{"formula": "Al5AsSb4", "sg": "R3m", "case": "+2% uniaxial strain along [1-100]", "xc": "DFT (LDA)", "energy relative to the unstrained cell [meV/atom]": 2.764, "uniaxial stress, positive in tension [GPa]": 1.650}
{"formula": "trigonal tantalum nitride (Ta2N)", "sg": "P-31m", "xc": "hybrid DFT (HSE06)", "volume [Å³/atom]": 13.2}
{"formula": "monoclinic Sn2Pt2S4TeSe3", "sg": "Cm", "xc": "rVV10", "shear modulus (Hill average) [GPa]": 22.69, "Young's modulus (Hill average) [GPa]": 57.19, "highest zone-centre vibration of the computed cell [cm⁻¹]": 282.5, "energy of mixing from SnPtS2Te2 and SnPtS2Se2 in the P2/m structure [meV/atom]": 3.004, "Poisson's ratio (Hill average)": 0.261}
{"formula": "Be2Si2P3Sb", "sg": "C2", "xc": "DFT-PBEsol", "calculated smallest direct gap [eV]": 0.688}
{"formula": "cubic cesium cadmium tin chloride (Cs2CdSnCl6)", "sg": "Fm-3m", "xc": "DFT (r2SCAN)", "formation energy [eV/atom]": -1.70}
{"formula": "hexagonal hafnium telluride (HfTe)", "sg": "P-6m2", "case": "pressure: 4 GPa", "xc": "DFT (LDA)", "volume [Å³/atom]": 21.5}
{"formula": "tetragonal intermetallic Ni2CuIn", "sg": "P4/mmm", "xc": "DFT (r2SCAN)", "volume [Å³/atom]": 12.9}
{"formula": "tetragonal In4SnGeS2", "sg": "I-4", "xc": "DFT (r2SCAN)", "formation energy [eV/atom]": -0.33}
{"formula": "triclinic PCl2Br", "sg": "P1", "xc": "HISS", "calculated smallest direct gap [eV]": 3.670}
{"formula": "orthorhombic Hg3S2Se", "sg": "Cmc2_1", "xc": "DFT (r2SCAN)", "lowest optical phonon at the zone centre (negative if imaginary) [cm⁻¹]": 20.15, "mean lattice thermal conductivity at 300 K [W/(m K)]": 0.507, "mean lattice thermal conductivity at 300 K with a single isotope of each element [W/(m K)]": 0.508}
{"formula": "orthorhombic tantalum indium carbide (Ta3InC)", "sg": "Cmcm", "xc": "OFR2", "remark": "doubtful: it includes the strain energy of another functional's geometry", "formation energy [eV/atom]": -0.29}
{"formula": "trigonal SnGe2O6", "sg": "P-31m", "xc": "rigid-ion Morse (force field)", "remark": "without LO-TO splitting", "highest zone-center phonon [cm-1]": 884}